First-principles data

Compound & Symmetry & Functional & Result \\
\hline
RbNa2CuO2 & I4mm & r2SCAN shifted to the HSE06 gap & zero-frequency electronic refractive index 1.76; electronic contribution to the dielectric constant 3.09; real refractive index (589 nm) 1.81; long-wavelength Δn 0.040; birefringence at 589 nm 0.042; Abbe no. 22 \\
rhombohedral SrMgAu$_{4}$Al$_{2}$ & R$\bar{3}$m, No. 166 & r2SCAN & reflectance at 450 nm 64 %; reflectance at 550 nm 69 %; reflectance at 633 nm 77 %; reflectance at 650 nm 77 % \\
Mg3MnTe4 & Pmn21 & r2SCAN+rVV10 & hole effective mass along the c axis 1.2 m_0; hole effective mass along the a axis 2.3 m_0; hole eff. mass (b direction) 3.1 m_0 \\
Dy11Ni4In9 & Cmmm & r2SCAN & average Bader charge of Dy 1.34 e; average Bader charge of Ni -1.31 e; average Bader charge of In -1.06 e \\